DFT results

YAgTe2 (P212121); r2SCAN+D3(BJ)-ATM+SOC; heat of formation -1.08 eV/atom
trigonal Zn2V3TaC2 (No. 156); GGA-PBEsol; heat of formation -0.41 eV/atom
tetragonal SnHgCuAgS4 (No. 82); MACE-MPA-0 (machine-learned potential); heat of formation -0.27 eV/atom
tetragonal VTiGe (No. 129); MS0; heat of formation -0.67 eV/atom
trigonal Sn2TiSr2BaO9 (No. 156); SevenNet-l3i5 (machine-learned potential); heat of formation -2.50 eV/atom
tetragonal BaO2 (No. 141); HSE (remark: doubtful: it includes the strain energy of another functional's geometry); heat of formation -0.49 eV/atom [experiment: BaO2 (I4/mmm): formation enthalpy -629.7 kJ/mol (298 K)]
Nb6NiPt (Pm-3); RPA@r2SCAN; heat of formation -0.25 eV/atom
RbCs2TeH (P4/mmm); r²SCAN; heat of formation -0.84 eV/atom